amorphous phase of InGaZnO4 (270 K/ps quench), Zn atom (bonded to 5 O at 1.93 to 2.50 Å), pristine structure from quench run 2 by r2SCAN with semicore states (remark: such values missed their lab check; a learned potential made the glass) => quadrupole coupling C_Q of ⁶⁷Zn 25.9 MHz